Computed values

r2SCAN meta-GGA gives Cu1 O3 Y1 (Pnma) (600 K) a 50% thermal conductivity accumulation frequency of 80 cm-1 and a 90% thermal conductivity accumulation frequency of 257 cm-1.

r2SCAN meta-GGA predicts that orthorhombic FeSi₂ (300 K) has a 50% thermal conductivity accumulation frequency of 137 cm-1 and a 90% thermal conductivity accumulation frequency of 297 cm-1.

r2SCAN meta-GGA predicts that O12 Rb2 Te1 W3 (P31c) (600 K) has a 50% thermal conductivity accumulation frequency of 64 cm-1 and a 90% thermal conductivity accumulation frequency of 409 cm-1.

r2SCAN meta-GGA gives Cu1 O4 Pd1 Zn1 (Imma) (600 K) a 50% thermal conductivity accumulation frequency of 62 cm-1 and a 90% thermal conductivity accumulation frequency of 181 cm-1.